First-principles data

Compound; Space group; System; Functional; Remark; Result
MgZrZn; No. 129; -; BEEF-vdW; without LO-TO splitting; highest phonon wavenumber at q = 0 (without LO–TO splitting) 234 cm⁻¹
Cd2Hg2ZnS5; No. 160; +1.5% (0001) biaxial strain; HSE06; -; "calculated lowest direct bandgap 1.154 eV; total energy per atom referenced to zero strain 3.516 meV/atom; avg. in-plane stress (+ = tension) 1.518 GPa"